Compound; Case; Theory; Remark; Result
hydroxylated (101) face of α-cristobalite SiO2 with 4.9 OH nm⁻² present as single silanols; band of the umbrella of CH3 bonded to Hf (one mode per cell) at the reacting site after the step O-H* + Hf(MeCp)2Me(OMe) → O-Hf(MeCp)2Me* + MeOH, simulation cell of 1.6 nm²; r2SCAN+rVV10; "not checked against measurements; the product may have lower forms"; infrared intensity (per cell, field normal to the surface) 0.1 km/mol
O/Mo(110) (2×1), 0.5 ML in threefold hollow sites; band of the Mo-O stretch of OH bonded to three Mo (one mode per cell) at the reacting site after the step H2O → OH* + H* (H2O dissociates at a bond to H), simulation cell of 1.1 nm²; GGA-PBEsol; "not checked against measurements; the product may have lower forms"; infrared intensity (per cell, field normal to the surface) 1.2 km/mol
Si(100)-(2×1) with coadsorbed OH and H (one pair per dimer, all OH along one edge of the dimer row); "band of the rock of CH3 bonded to C (mixed with the rock of CH3 bonded to N; the highest in wavenumber of 3 such; 2 modes per cell) at the reacting site after the step O-H* + Hf(NEtMe)4 → O-Hf(NEtMe)3* + HNEtMe, simulation cell of 1.2 nm²"; GGA-PBEsol; "not checked against measurements; the product may have lower forms; rough, from few k-points"; infrared intensity (per cell, summed over both in-plane directions) 15 km/mol
Ir(111) (clean); "band of the in-plane vibration of H bonded to three Ir (the lower in wavenumber of 2 such; one mode per cell) at the reacting site before the step F* + H* → HF (earlier: HF dissociates at a bond to H), simulation cell of 1.0 nm²"; rev-vdW-DF2; not checked against measurements; infrared intensity (per cell, field normal to the surface) 0.0 km/mol